A Zn atom (neighbours O at 1.96, 1.96, 1.96, 2.06 and 2.50 Å; nearest metal Ga at 2.95 Å) in InGaZnO$_{4}$ in a low-density amorphous state at 5.53 g/cm³ (defect-free, quenched sample 8) was studied in r²SCAN (remark: not checked against measurements; a learned potential made the glass), where its initial-state ΔBE(Zn 1s) vs. the Zn mean in the defect-free film equals -0.38 eV.